At the HSE level, In2Ti2O7 [C2/m] shows a calculated direct gap E$_g$^dir of 4.88 eV, a calculated band-gap energy (incl. SOC) of 4.88 eV, a density ρ of 4.84 g/cm^3 and a decomposition energy (negative if stable) of 16 meV per atom.
At the HSE level, monoclinic InGa$_2$AlO$_6$ [C2/c, monoclinic] shows a calculated direct gap E$_g$^dir of 3.88 eV and a calculated band-gap energy (incl. SOC) of 3.85 eV.
According to HSE, rhombohedral LiBiS$_2$ [R$\bar{3}$m, rhombohedral] has a calculated direct gap E$_g$^dir of 1.99 eV.
At the HSE level, orthorhombic strontium zirconate [Cmcm, orthorhombic] shows a calculated direct gap E$_g$^dir of 5.10 eV.
At the r2SCAN+rVV10 level, hexagonal KCuTe [P6$_3$/mmc, hexagonal] shows a calculated direct gap E$_g$^dir of 1.12 eV.
According to r2SCANh, rhombohedral Mg$_3$In$_2$Se$_6$ [R3, rhombohedral] has a calculated direct gap E$_g$^dir of 2.11 eV, a density ρ of 4.16 g/cm^3 and a decomposition energy (negative if stable) of 24 meV per atom.
According to HSE, monoclinic Ba$_2$Sn$_3$S$_8$ [Pc, monoclinic] has a calculated direct gap E$_g$^dir of 2.81 eV, a calculated band-gap energy (incl. SOC) of 2.81 eV, a density ρ of 3.70 g/cm^3 and a decomposition energy (negative if stable) of 52 meV per atom.
According to r2SCAN+U, monoclinic Y$_2$MnFeO$_6$ [P2$_1$/c, monoclinic] has a calculated direct gap E$_g$^dir of 1.28 eV and a calculated band-gap energy (incl. SOC) of 1.23 eV.
According to HSE06+D3, rhombohedral MgGa$_2$Te$_2$S$_2$ [R$\bar{3}$m, rhombohedral] has a calculated direct gap E$_g$^dir of 2.82 eV, a calculated band-gap energy (incl. SOC) of 1.78 eV, a density ρ of 4.64 g/cm^3 and a decomposition energy (negative if stable) of 8 meV per atom.
At the r2SCANh level, monoclinic Y$_4$Bi$_8$Ta$_3$SbO$_{28}$ [P2/m, monoclinic] shows a calculated direct gap E$_g$^dir of 3.01 eV, a calculated band-gap energy (incl. SOC) of 2.37 eV, a density ρ of 8.46 g/cm^3 and a decomposition energy (negative if stable) of 52 meV per atom.
According to HSE, Ca2PtN2 [Immm] has a calculated direct gap E$_g$^dir of 1.51 eV and a calculated band-gap energy (incl. SOC) of 0.63 eV.
At the HSE level, orthorhombic HfGeTe$_3$ [Pnma, orthorhombic] shows a calculated direct gap E$_g$^dir of 0.59 eV and a calculated band-gap energy (incl. SOC) of 0.39 eV.